First-principles data

compound	space group	case	functional	result
HfZr3N4	Pm-3m	-	PET-OMat-S (machine-learned potential)	lowest optical phonon at the zone centre (negative if imaginary) 157.9 cm⁻¹
Sc3PtGa2Al3	P-62m	-	DFT-PBEsol	lowest optical phonon at the zone centre (negative if imaginary) 115.6 cm⁻¹; resistivity from phonons at 300 K (in the basal plane) 37.26 μΩ cm; resistivity from phonons at 300 K (along c) 20.82 μΩ cm; electron-phonon coupling constant λ 0.155; electrons' mean free path at 300 K 11.91 nm
Ba2NF	R-3m	-	PET-OMAD-S (machine-learned potential)	lowest optical phonon at the zone centre (negative if imaginary) 48.24 cm⁻¹
Au3Cu5	Cmmm	biaxial ε∥ = +2.4%, (001) plane	MACE-MPA-0 (machine-learned potential)	lowest optical phonon at the zone centre (negative if imaginary) 62.36 cm⁻¹